Simulation summary

low-density non-crystalline InGaZnO4 (mass density 4.75 g/cm³), In atom (bonded to 5 O; 2.78 Å from the defect) at interstitial H (charge -1; as a hydroxyl; nearest metals Zn at 2.3 Å, In at 2.6 Å, In at 2.7 Å, In at 2.8 Å and Ga at 2.9 Å) / HSE06 on r2SCAN geometries (remark: such values missed their lab check, which had only other elements; a learned potential made the glass; metals trap two of the electrons, and in HSE06 such forms are almost never as stable as charge +1; includes a lasting rearrangement of the glass; the sign means little, as η is near 1) / quadrupole coupling C_Q of ¹¹⁵In -87 MHz
amorphous In-Ga-Zn oxide (In:Ga:Zn = 4:2:3), In atom (bonded to 6 O at 2.11 to 2.33 Å), defect-free, quenched sample 1 / DFT (r2SCAN) (remark: such values missed their lab check, which had only other elements; a learned potential made the glass) / quadrupole coupling C_Q of ¹¹⁵In 183 MHz / field-gradient asymmetry η 0.41
amorphous In-Ga-Zn oxide (In:Ga:Zn = 3:2:1), In atom (bonded to 6 O; 3.67 Å from the defect) at an O vacancy holding one H (charge +1; as H on metal; the missing O was bonded to 2 In, 1 Ga and 1 Zn; nearest metals Ga at 1.9 Å, Zn at 2.5 Å, In at 2.7 Å, In at 3.1 Å and In at 3.6 Å) / HSE06 on r2SCAN geometries (remark: such values missed their lab check, which had only other elements; a learned potential made the glass) / quadrupole coupling C_Q of ¹¹⁵In 208 MHz
amorphous In2O3, In atom (bonded to 6 O; 3.95 Å from the defect) at an O vacancy (charge 0; the missing O was bonded to 3 In; nearest metals In at 1.9 Å, In at 2.4 Å, In at 3.1 Å, In at 3.7 Å and In at 3.8 Å) / DFT (r2SCAN) (remark: such values missed their lab check, which had only other elements; a learned potential made the glass; the structure isn't a minimum in HSE06; it may ionize in a larger cell; includes a lasting rearrangement of the glass) / quadrupole coupling C_Q of ¹¹⁵In -322 MHz / field-gradient asymmetry η 0.43
amorphous multicomponent oxide with In, Ga and Zn cations in a mole ratio of 5:1:6, In atom (bonded to 6 O; 3.86 Å from the defect) at an O vacancy holding two H (charge 0; as two H on metals; the missing O was bonded to 1 In, 1 Ga and 1 Zn; nearest metals Zn at 1.9 Å, Ga at 1.9 Å, In at 2.3 Å, Zn at 3.4 Å and Zn at 3.5 Å) / HSE06 on r2SCAN geometries (remark: such values missed their lab check, which had only other elements; a learned potential made the glass) / quadrupole coupling C_Q of ¹¹⁵In -108 MHz
amorphous multicomponent oxide with In, Ga and Zn cations in a mole ratio of 3:1:1, In atom (with a share of the trapped electrons; neighbours O at 2.13, 2.14, 2.34 and 2.39 Å; nearest metal Ga at 2.68 Å; 1.66 Å from the defect) at an O vacancy (charge 0; the missing O was bonded to 1 In and 2 Ga; nearest metals Ga at 1.6 Å, In at 1.7 Å, Ga at 2.4 Å, Zn at 2.6 Å and In at 3.4 Å) / DFT (r2SCAN) (remark: such values missed their lab check, which had only other elements; a learned potential made the glass; the sign means little, as η is near 1) / quadrupole coupling C_Q of ¹¹⁵In 286 MHz / field-gradient asymmetry η 0.93
amorphous In-Ga-Zn oxide (In:Ga:Zn = 2:2:1), In atom (bonded to 6 O at 2.05 to 2.60 Å), defect-free, quenched sample 3 / r2SCAN with semicore states (remark: such values missed their lab check, which had only other elements; a learned potential made the glass) / quadrupole coupling C_Q of ¹¹⁵In -286 MHz
amorphous multicomponent oxide with In, Ga and Zn cations in a mole ratio of 2:1:1, In atom (bonded to 6 O at 2.07 to 2.31 Å), melt-quench model no. 3, without defects / DFT (r2SCAN) (remark: such values missed their lab check, which had only other elements; a learned potential made the glass) / quadrupole coupling C_Q of ¹¹⁵In -218 MHz / field-gradient asymmetry η 0.57